Simulation summary

crystal; symmetry; case; method; remark; result
isolated neutral F–Cu atom pair; -; lowest electronic state found, head-on collision, by centre-of-mass energy; scalar-relativistic ωB97M-V; not checked against measurements; "internuclear separation at closest approach for E = 1 eV 1.307 angstrom; internuclear separation at closest approach for E = 3 eV 1.259 angstrom; internuclear separation at closest approach for E = 10 eV 1.153 angstrom; internuclear separation at closest approach for E = 30 eV 0.999 angstrom; internuclear separation at closest approach for E = 100 eV 0.782 angstrom; internuclear separation at closest approach for E = 300 eV 0.580 angstrom"
near-interface trivalent carbon defect (C in place of a top-layer Si, bound to three C) in model 4 of the polar-face SiO2/4H-SiC stack; -; 0.9 Å into the 4H-SiC from interface 1, the Si face, (0001), of 4H-SiC against SiO2, total charge 0, reaction: C-H → bare C + H on a nearby anion; RPBE; "one path at one site in one model; the products have a lower arrangement; the same calculation in HSE06 missed its lab check"; "activation energy of the reverse reaction 0.20 eV; total-energy change from initial to final state 3.62 eV"
Hf1 O4 Zr1; Cmmm, No. 65; S at the O position, on the 4j site with 2 Hf + 1 Zr neighbours at a mean 2.10 Å; DD-RSH-CAM; a further charge may be stable; "highest stable defect charge state 6 e; lowest stable charge state 0.00 e"
unfunctionalized TiN(100); -; ordered monolayer of the carboxylic acid C5H10O2 (R-COOH → RCOO* + ½ H2, R = butyl), 4.48 molecules per nm², 2 per cell; rev-vdW-DF2; "this kind of calculation missed its lab check; such changes were mostly too negative"; overlayer-induced change in work function ΔW 0.09 eV
α-quartz SiO2; P3221; Ir on Si's site, net spin 2 μB at charge +1 and 3 μB at charge 0, in a metastable form at charge +1; HISS; such values missed their lab check; "E_rel (q = +1, from the q = 0 geometry) 1.28 eV; Huang–Rhys factor in charge state +1, starting from the geometry of charge state 0 50; effective vibrational energy ħΩ of the charge +1 state along the +1/0 configuration coordinate 20 meV; E_rel (q = 0, from the q = +1 geometry) 1.36 eV; Huang–Rhys factor in charge state 0, starting from the geometry of charge state +1 45; effective vibrational energy ħΩ of the charge 0 state along the +1/0 configuration coordinate 24 meV"
bixbyite In2O3; Ia-3; Zn on In's site, C2-symmetric In site, charge -1, no free-carrier scattering, 1e20 defects/cm³; PBEsol (partly with r²SCAN force constants) + T-matrix and Boltzmann transport; "the same calculation in r2SCAN missed its lab check on dopants that give free carriers; the defect's scattering is probably a little low"; lattice thermal conductivity κL at 300 K including only the force-constant perturbation of the defect 11.9 W/(m K)
gas-phase dissociation Al(CH2tBu)Cl2 → Al(CH2tBu)Cl + Cl; -; -; r²SCAN-D4//ωB97X-D3(BJ); not checked against measurements; bond cleavage energy at 0 K 5.00 eV
clean (110)-oriented NiAl surface; -; reacted SF4 (split into S (on Al and Ni), 2 × F (on Al and Ni) and 2 × F (on Al)), coverage 1.08 per nm²; r²SCAN on r²SCAN+rVV10 geometries; other products may be lower; work function after adsorption 5.41 eV
2H-phase MoSe2 (P63/mmc) with 12.5% substitution of Ta for Mo (dopant density 2.0×10²¹ cm⁻³); -; bulk layered crystal, periodic array of neutral dopants, at the undoped r2SCAN+rVV10 lattice, no spin-orbit coupling; LAK on r²SCAN+rVV10 geometries; the same calculation in HSE06 missed its lab check; "m_opt,c of the pristine host under rigid-band hole doping to the same carrier concentration 1.57 m₀; hole optical effective mass perpendicular to c from the rigid bands of the pristine host at equal carrier density 0.903 m₀"
gas-phase reaction Cu(hfac)(vtms) → Cu(vtms) + hfac; -; hfac: hexafluoroacetylacetonato, vtms: vinyltrimethylsilane; a collision-limit estimate on PBE0-D3(BJ); not checked against measurements; "log₁₀ of the upper-bound high-pressure-limit rate coefficient in s⁻¹ at 200 °C -32.0; log₁₀ of the upper-bound high-pressure-limit rate coefficient in s⁻¹ at 300 °C -22.6; log₁₀ of the upper-bound high-pressure-limit rate coefficient in s⁻¹ at 400 °C -16.0"
gaseous NbI3; -; name: niobium triiodide; ωB97M-V//ωB97X-D3(BJ); the singlet is spin-contaminated, so the true gap is probably about twice this; electronic energy difference (singlet minus triplet) 0.24 eV
clean c-TaN(100) with a distorted structure; -; "surface Ta atom (bonded to 5 N, and to C of the adsorbate; 0.6 Å below the adsorbate-free surface's top heavy atom; one of 2 alike) beside intact adsorbed hexafluoroacetylacetone (enol), coverage 0.65 per nm²"; r²SCAN ΔSCF on r²SCAN+rVV10 geometries; "its lab check passed, but had no case like this; the thin slab distorts; the surface is metastable, as it has a lower form; the slab is probably too thin, so it may be 0.4 eV off; its calibration, in a metal, may not carry over"; Fermi-referenced Ta 4f7/2 XPS binding energy calibrated to a single measured peak 23.81 eV
pristine Ru(0001); -; chlorotrimethylsilane adsorbed, 1.01 nm² cell; transition-state theory on rev-vdW-DF2//r²SCAN+rVV10; this method missed its lab check on desorption; "Arrhenius Ea for molecular desorption at 250 °C 0.59 eV; log10(k_des/s⁻¹) for molecular desorption at 150 °C 8.8; log10(k_des/s⁻¹) for molecular desorption at 250 °C 10.2; log10(k_des/s⁻¹) for molecular desorption at 350 °C 11.1; log10(k_des/s⁻¹) for molecular desorption at 450 °C 11.7"
In2O3:Ta (Ia-3, [Ta] = 9.5×10²⁰ cm⁻³, 3.12% of In sites); -; periodic array of neutral dopants, site beside 6 O, at the undoped r2SCAN lattice, site symmetry 2; DFT-r2SCAN; "not checked against measurements; another form is close in energy, and other methods may prefer it"; "dopant lattice expansion coefficient β = (Δa/a)/N 2.45 Å^3; computed shift in band-gap energy when only the dopants' lattice strain is included -0.040 eV"
fcc Ir symmetric tilt Σ5 (210)/[001] GB with P solute; -; one solute atom per 0.83 nm²; DFT-r2SCAN; "not checked against measurements; the fracture surfaces are metastable"; free surface segregation energy E_seg (bulk Ir substitutional reference, most stable site on either fracture surface, exothermic negative) -4.16 eV
Al(CH3CH(CH2)CH3)(Cp)_ads → Al(Cp)_ads + CH3CH(CH2)CH3_ads on Al3Sc(111) (Al/Sc termination, Cp = cyclopentadienyl); -; -; rev-vdW-DF2; this method puts whole depositions too far uphill; energy change of the surface reaction, each species adsorbed on its own -0.05 eV
reactant complex of the gas-phase reaction HfCpCl3 + Si(OCH3)(OSiH3)3 → Hf(CH3O)CpCl2 + SiCl(OSiH3)3; -; "singlet; second reactant: a molecular model of a methoxy group; surface modeled: silica"; r²SCAN-D4//ωB97X-D3(BJ); not checked against measurements; ΔH_298 with respect to the isolated reactants -52.0 kJ/mol
polar orthorhombic (Pca21) HfO2 with Sm on 6.25% of the cation sites and compensating vacancies on 1.56% of the O sites; -; stress-free, one quasi-random Hf30Sm2O63 cell, uniform polarization reversal with oxygen crossing the cation planes, through Pbcm; DFT-PBEsol; not checked against measurements; "activation barrier for ferroelectric switching 157.7 meV per formula unit; E_reversed − E_initial (dopants fixed in place) 3.9 meV per formula unit; ferroelectric polarization Ps along c, half of the total reversal 2P_s 66.8 μC cm⁻²"
O vacancy near the interface of SiO2 on Si-strained Si0.75Ge0.25(110); -; 0.9 Å into the amorphous SiO2 from interface 2, at a site bonded to 2 Si; HISS; "one site in one model; shallow levels aren't counted"; charge state stable throughout the band gap of Si0.75Ge0.25 0.00 e
a-InZnO (In:Zn = 1:1); -; "O atom (neighbours Zn at 1.91 Å (which has 3 O), Zn at 1.95 Å (4 O), In at 2.12 Å (6 O); 2.74 Å from the defect) at interstitial H (charge 0; as H on metal; nearest metals Zn at 1.6 Å, Zn at 1.9 Å, In at 2.4 Å, Zn at 3.1 Å and Zn at 3.2 Å)"; HSE06 on r²SCAN geometries; "a learned potential made the glass; the structure isn't a minimum in HSE06; this form is never the stable one in HSE06"; "¹⁷O isotropic hyperfine coupling constant -16.1 MHz; ¹⁷O hyperfine principal value (smallest in magnitude) 4.8 MHz; principal ¹⁷O hyperfine coupling constant of intermediate magnitude 5.2 MHz; principal ¹⁷O hyperfine coupling constant of largest magnitude -58.3 MHz"
Cr diffusion in bulk fcc Au; -; -; DFT-r2SCAN; this method missed its lab check; activation energy for diffusion (including any defect formation energy) 1.23 eV
polar orthorhombic (Pca21) HfO2 with Al on 12.5% of the cation sites and compensating vacancies on 3.12% of the O sites, with the dopants filling adjacent cation planes in turn, normal to the polar phase's a axis; -; stress-free, Hf28Al4O62 cell, uniform polarization reversal through the tetragonal structure; r²SCAN+rVV10; "not checked against measurements; the tetragonal structure is distorted"; "activation barrier for ferroelectric switching 54.3 meV per formula unit; E_reversed − E_initial (dopants fixed in place) 19.8 meV per formula unit; ferroelectric polarization Ps along c, half of the total reversal 2P_s 35.8 μC cm⁻²"
N_O defect in a-In-Ga-O (In/Ga = 1/1); -; at an O site originally bonded to Ga at 1.81 Å, In at 2.05 Å, In at 2.21 Å; DFT-HSE06; "a learned potential made the glass; not checked against measurements, and a related check on crystals missed; one site in one model"; "O-vacancy filling reaction energy vs. ½N2 (q_empty = 0, q_filled = -1, EF at CBM, favorable below zero) 1.13 eV; O-vacancy filling reaction energy vs. ½N2 (q_empty = +2, q_filled = -1, EF at CBM, favorable below zero) 1.07 eV"
hydroxylated (-111) surface of monoclinic HfO2 with 2.3 terminal OH/nm² and 2.3 bridging OH/nm²; -; band of the O-H stretch of hydrogen-bonded OH bonded to two Hf (one mode per cell) at the reacting site after the step O-H* + SiMe3Cl → O-SiMe3* + HCl, 1.3 nm² cell; rev-vdW-DF2; "not checked against measurements; the product may have lower forms"; infrared intensity I⊥ (per cell, field perpendicular to the surface plane) 50 km/mol
MoSi2; I4/mmm; C11b structure, in uniaxial strain normal to (001), lateral lattice held; DFT-PBEsol; -; "tensile stress (true) at 1.2% extension 5.97 GPa; tensile stress (true) at 3% extension 13.8 GPa; tensile stress (true) at 6% extension 23.6 GPa; tensile stress (true) at 9% extension 30.2 GPa"
Ga2O3 in the amorphous phase; -; "Ga atom (bonded to 4 O; 3.66 Å from the defect) at an O vacancy holding one H (charge +1; as H on metal; the missing O was bonded to 3 Ga; nearest metals Ga at 1.9 Å, Ga at 2.2 Å, Ga at 2.3 Å, Ga at 3.3 Å and Ga at 3.7 Å)"; DFT-r2SCAN; "not checked against measurements; a learned potential made the glass; without the cell's charged background, about 0.2 eV higher per unit of positive charge; with the core hole its sign may differ"; "initial-state contribution to the Ga 1s binding energy shift from the average over Ga atoms in the defect-free film 0.04 eV; Ga 1s binding energy shift in the initial-state approximation, relative to the same atom without the defect 0.15 eV"
H2S adsorbed on Si(100)-(2×1), with one NH2 and one H on each dimer, and every NH2 on the same side of the row; -; coverage 0.85 per nm², intact; r²SCAN+rVV10; not checked against measurements; adsorption energy E_ads (negative = exothermic) -0.34 eV
Mo(110) with Cr in a quarter of its top layer; -; -; DFT-PBEsol; the added element's arrangement is assumed; vacuum work function 4.64 eV
a shorted capacitor of polar (Pca21) ZrO2 (001) between Mo-ended MoN(0001) electrodes; -; 8 cation planes thick, NiAs-type MoN strained to fit the film, abrupt single-domain model, polarization counted from cubic fluorite; TASK on r²SCAN+rVV10 geometries; "not checked against measurements; the electrode is strained by up to 7.6%"; electric field in the film perpendicular to the interfaces (positive in the polarisation direction) 4.3 MV/cm
Pca2₁ ZrO2 with Sc on 6.25% and Ta on 6.25% of the cation sites; -; stress-free, one quasi-random Zr28Sc2Ta2O64 cell; DFT-HSE06; not checked against measurements; computed band-gap energy (counting any defect levels) 5.33 eV
4H-SiC; -; pair made of H in an interstitial position and Cl at the C position, in its lowest form at each charge; DFT-HSE06; not checked against measurements; "trace of the relaxation volume tensor for q = +1, EF at the VBM 14.3 Å^3; charge-state +1 relaxation volume, Fermi level pinned to the conduction band edge 14.6 Å^3; strain derivative of the defect formation energy, dE_f/dε, for biaxial tension in the (001) plane, q = +1, EF at the VBM -409 meV/%; dE_f/dε for uniaxial stress ∥ [100] (ε > 0 in tension, q = +1, EF = E_VBM, min. over orientations) -165 meV/%; max ∂E_form/∂ε for [100] uniaxial stress, tension positive, maximum taken over orientations, charge state q = +1, εF = VBM -155 meV/%"
amorphous Al2O3 between Mo(110) electrodes with 6.2 more O per nm²; -; "Al atom (bonded to 4 O at 1.80 to 1.96 Å and 2 Mo at 2.70 to 2.78 Å; 1.6 Å from the defect's centre; 2.4 Å into the amorphous Al2O3 from the electrode's outer plane) at an O vacancy (1.2 Å outside the electrode's outer plane) in a stack"; LAK ΔSCF on r²SCAN geometries; "atoms' shifts narrowly missed their lab check; one small model of the interface; the stack has a lower, rebuilt form; the oxide's binding energies are probably too high"; XPS binding energy of Al 2p with respect to the Fermi level, calibrated to a single experimental line 73.76 eV